DFT results

## intermetallic CaYCuZn (F-43m)
r²SCAN results
density: 4.850 g/cm³
mean distance to the nearest neighbour: 3.061 Å
lattice constant a: 7.069 Å
mean distance from the Zn site to its 8 nearest neighbours: 3.061 Å

## Na2LiMoF6 (sodium lithium molybdenum fluoride) (Fm-3m)
HSE06 results
density: 3.403 g/cm³
mean distance to the nearest neighbour: 2.151 Å
lattice constant a: 8.005 Å
mean distance from the Na site to its 12 nearest neighbours: 2.830 Å

## Sn2S (tin sulfide) (P63/mmc)
r²SCAN results
density: 6.103 g/cm³
mean distance to the nearest neighbour: 2.829 Å
lattice constant a: 3.549 Å
lattice constant c: 13.44 Å
mean distance from the Sn site to its 3 nearest neighbours: 2.829 Å

## CdZn4Te4S (I-4)
HSE06 results
density: 5.433 g/cm³
mean distance to the nearest neighbour: 2.541 Å
lattice constant a: 9.600 Å
lattice constant c: 6.079 Å
mean distance from the Cd site to its 4 nearest neighbours: 2.805 Å

## Ti2MoSi (titanium molybdenum silicide) (P42/mmc)
r²SCAN results
density: 6.106 g/cm³
mean distance to the nearest neighbour: 2.521 Å
lattice constant a: 4.905 Å
lattice constant c: 4.968 Å
mean distance from the Ti site to its 14 nearest neighbours: 2.865 Å

## intermetallic Ti3NbAl2Ru6 (C2/m)
r²SCAN results
density: 8.703 g/cm³
mean distance to the nearest neighbour: 2.623 Å
lattice constant a: 8.640 Å
lattice constant b: 6.114 Å
lattice constant c: 6.820 Å
β of the conventional cell: 108.2 °

## KGaBr3 (potassium gallium bromide) (C2/m)
r²SCAN results
density: 3.278 g/cm³
mean distance to the nearest neighbour: 2.590 Å
lattice constant a: 12.49 Å
lattice constant b: 7.477 Å
lattice constant c: 8.217 Å
β of the conventional cell: 113.0 °

## Cu3P (copper phosphide) (P6322)
r²SCAN results
density: 6.624 g/cm³
mean distance to the nearest neighbour: 2.289 Å
lattice constant a: 5.398 Å
lattice constant c: 4.402 Å
mean distance from the P site to its 6 nearest neighbours: 2.289 Å
lab value: Cu3P (P63cm): density = 7.147 g/cm³

## Au2Ga2Se3Te (C2)
HSE06 results
density: 7.146 g/cm³
mean distance to the nearest neighbour: 2.481 Å
lattice constant a: 12.76 Å
lattice constant b: 6.023 Å
lattice constant c: 6.127 Å
β of the conventional cell: 117.6 °

## HfTiMoCu (P4mm)
r²SCAN results
density: 9.816 g/cm³
mean distance to the nearest neighbour: 2.739 Å
lattice constant a: 3.252 Å
lattice constant c: 6.171 Å
mean distance from the Cu site to its 14 nearest neighbours: 2.962 Å

## half-Heusler TiCoSb (F-43m), biaxially strained by +1.6% in the (001) plane
GGA-PBEsol results
density: 7.544 g/cm³
mean distance to the nearest neighbour: 2.538 Å
shortest distance from Ti to its first shell of neighbours: 2.538 Å
longest distance from Ti to its first shell of neighbours: 2.538 Å
strain normal to the (001) plane: -0.979 %

## CdNS3 (R-3)
r²SCAN+D3(BJ) results
density: 4.061 g/cm³
mean distance to the nearest neighbour: 1.884 Å
lattice constant a: 5.795 Å
lattice constant c: 18.78 Å
mean distance from S to its nearest neighbour: 1.700 Å